DFT results

[ωB97M-V//ωB97X-D3(BJ)] gas-phase dissociative ionization e⁻ + SnH3(hmds) → SnH2(hmds)⁺ + H + 2 e⁻, hmds: bis(trimethylsilyl)amido (remark: not checked against measurements): minimum energy thermochemically required for the reaction at 0 K = 9.61 eV
[PBE0-D3(BJ)//ωB97X-D3(BJ)] gas-phase dissociative ionization e⁻ + TiCl(NMe2)2 → TiCl(NMe2) + NMe2⁺ (rearranged) + 2 e⁻ (remark: not checked against measurements): minimum energy thermochemically required for the reaction at 0 K = 9.30 eV